[r2SCAN meta-GGA] Nb₂W (No. 139): density of states at the Fermi level = 0.99 per eV per atom
[r2SCAN+U+rVV10] iron tribromide (No. 148): number of 3d electrons per iron atom in filled states = 5.9, DOS-weighted average of E − E_VBM over occupied Fe 3d states = -5.83 eV, number of 4p electrons per bromine atom in filled states = 5.4, DOS-weighted average of E − E_VBM over occupied Br 4p states = -1.76 eV
[r2SCAN meta-GGA] La₂IrZn₃ (No. 8): number of 5d electrons per lanthanum atom in filled states = 2.6, occupied La 5d band center relative to the Fermi level = -2.24 eV, number of 4f electrons per lanthanum atom in filled states = 0.2, occupied La 4f band center relative to the Fermi level = -1.53 eV, number of 5d electrons per iridium atom in filled states = 8.2, occupied Ir 5d band center relative to the Fermi level = -2.31 eV
[r2SCAN+rVV10] RbGeClF2 (P21/m): average electron effective mass = 2.40 m_e
[r2SCAN meta-GGA] Zr₂PdSb (No. 11): CIELAB lightness L* = 72, a* value = 1, CIELAB b* (+ yellow, − blue) = -2, colour coordinate C* (CIELAB) = 2
[r2SCAN meta-GGA] Li₈Rh₄O₁₁ (No. 1): average Li Bader charge = 0.90 e, average Rh Bader charge = 1.35 e, average O Bader charge = -1.15 e
[HSE06 hybrid DFT] Ba₆Bi₃As (No. 14): calculated band gap = 1.0 eV
[r2SCAN meta-GGA] La₃TiSe₆ (No. 36): mean local plus induced spin moment per Ti atom = 1 μB
[r2SCAN meta-GGA] Th2CoNiSi4 (Amm2): ρλ product along the least favorable axis = 26.4 ×10⁻¹⁶ Ω m²
[r2SCAN meta-GGA] Mg₂Ir₃Sn (No. 166), Sn-119 Mossbauer data: δIS (Sn, rel. to CaSnO₃ or SnO₂) = 1.43 mm/s, Mössbauer quadrupole splitting of tin = 1.64 mm/s, zz component of the Sn electric-field-gradient tensor in its principal axis system = -19.8 ×10²¹ V/m², asymmetry parameter of the electric field gradient at Sn = 0.00
[r2SCAN meta-GGA] Ca(AsF6)2 (I-42d): average electron effective mass = 1.20 m_e
[r2SCAN meta-GGA] Ca₂IrCu (No. 123): reflectance (λ = 450 nm) = 58 %, reflectance (λ = 550 nm) = 65 %, reflectance (λ = 633 nm) = 72 %, reflectance (λ = 650 nm) = 73 %